First-principles data

Compound; Space group; Theory; Remark; Lowest Γ-point phonon frequency excluding acoustic modes (imaginary reported as negative) [cm⁻¹]
ZrV2N; P4/nmm, #129; hybrid DFT (HSE06); -; -88.31
CdZnSnO4; P2/m, #10; MACE-MPA-0 (machine-learned potential); -; 37.49
LuCu3P2; P-3m1, #164; hybrid DFT (HSE06); -; 85.95
MgIrLi2; P4/mmm; DFT (PBEsol); -; 165.8
MgCo2B2; I4/mmm; MACE-MPA-0 (machine-learned potential); -; 203.2
ordered CdS0.75Te0.25; Pm, #6; Stillinger-Weber (force field); -; 73.35
Cr3Zn; Cmmm; DFT (PBEsol); -; 58.84
TiVGe2; Pmm2, #25; PET-OMAD-S (machine-learned potential); -; 91.36
Co2Pd2Ni3; Cm, #8; DFT (PBEsol); -; 123.3
Hf3Pt2PdAl3; P-62m, #189; DFT (PBEsol); -; 104.4
ordered Rb2Cd0.5Zn0.5Sn; C2/m, #12; SG4; -; 38.93
TaOBr2I; C2/m; MACE-MPA-0+D3(BJ) (machine-learned potential); -; 32.12
ordered InAlAs0.5P2.5; I-4m2, #119; MACE-MPA-0 (machine-learned potential); doubtful: it relaxed to a cell whose proportions differ from the given one's by over 8%; -26.69
C6H6N2OS2; P21; r2SCAN+D3(BJ); -; 51.90
In3PbBi; P2_1/m, #11; MACE-MPA-0 (machine-learned potential); doubtful; 16.69
YHf4Co5; P4/mmm, #123; PET-OMat-S (machine-learned potential); -; 37.36